HSE06 run on Fe6GaCd (P4/mmm), cell parameters taken from Fe6GaIn (remark: doubtful: it relaxed to a cell whose proportions differ from the given one's by over 8%) finished: elastic constant C13 = 104.0 GPa, elastic constant C33 = 115.0 GPa, elastic constant C44 = 75.33 GPa, largest spin moment on one atom = 3.171 μB, Poisson's ratio (Hill average) = 0.339
r²SCAN run on SnSi5 (R32) finished: elastic constant C13 = 29.30 GPa, elastic constant C33 = 197.9 GPa, elastic constant C44 = 45.13 GPa, Poisson's ratio (Hill average) = 0.219, Vickers hardness (empirical estimate) = 8.714 GPa, longitudinal speed of sound in a polycrystal = 7.030 km/s